[PBEsol] amorphous SiO2 surface model (OH coverage = 4.1 nm⁻²), band of the rock of CH3 bonded to C (mixed with the C-C stretch of CH3 bonded to C; the 2nd highest in wavenumber of 3 such; one mode per cell) at the reacting site after the step O-H* + SiMe3(OEt) → O-SiMe2(OEt)* + CH4, A_cell = 1.5 nm² (remark: not checked against measurements; one small patch, and a learned potential made the glass; the product may have lower forms): infrared intensity (per cell, field normal to the surface) = 35 km/mol